Compound & Case & Theory & Remark & Electronic reaction energy [eV] & Reaction free energy with each gas at 1 bar (200 °C) [eV] & Reaction free energy with each gas at 1 bar (300 °C) [eV] & Reaction free energy with each gas at 1 bar (400 °C) [eV] \\
\hline
reaction Ru(tmm)(CO)3(g) + 6 AlH3(N(CH3)3)(g) → RuAl6(s) + CH3C(CH2)CH3(g) + 6 N(CH3)3(g) + 3 CO(g) + 8 H2(g) & tmm: trimethylenemethane & rev-vdW-DF2 & this method missed its lab check, putting depositions too far uphill & -0.83 & -7.78 & -9.16 & -10.54 \\